Q: What does HSE06 give for tetragonal NbIrCo2 in P4/mmm, tetragonal (-0.8% isotropic strain within the (110) plane)?
A: The lowest zone-center optical phonon frequency (negative if imaginary) is 161.8 1/cm.

Q: What does PBEsol give for trigonal SnGeSiO6 in P312, trigonal (-3% isotropic strain within the (0001) plane)?
A: The lowest zone-center optical phonon frequency (negative if imaginary) is 208.9 1/cm, the orientationally averaged electronic relative permittivity ε_r,∞ is 4.088, the mean long-wavelength refractive index is 2.022 and the Δn (n_e − n_o) is 0.001.

Q: What does PBEsol give for cubic Ta3NbCo4Ge4 in P-43m, cubic?
A: The lowest zone-center optical phonon frequency (negative if imaginary) is 120.6 1/cm.

Task: estimate the LDA result for trigonal Sn6SiC in P3m1, trigonal.
Answer: lowest zone-center optical phonon frequency (negative if imaginary) 30.12 1/cm

Task: estimate the r2SCAN result for orthorhombic MgB2C2 in Pnnm, orthorhombic (applied [010]–[001] shear of +1.8%).
Answer: lowest zone-center optical phonon frequency (negative if imaginary) 151.6 1/cm, orientationally averaged electronic relative permittivity ε_r,∞ 7.714 and mean long-wavelength refractive index 2.777

Task: estimate the HSE06 result for monoclinic Cu2Ga2SeTe3 in C2, monoclinic (biaxially strained by -3.6% in the (001) plane, cell otherwise fixed).
Answer: lowest zone-center optical phonon frequency (negative if imaginary) 52.16 1/cm

Task: estimate the PBEsol result for cubic Zr2CrAu in Fm-3m, cubic.
Answer: lowest zone-center optical phonon frequency (negative if imaginary) 131.2 1/cm

Task: estimate the r2SCAN result for monoclinic Y6C3Se2S in C2/m, monoclinic (external pressure of 4.5 GPa).
Answer: lowest zone-center optical phonon frequency (negative if imaginary) 131.0 1/cm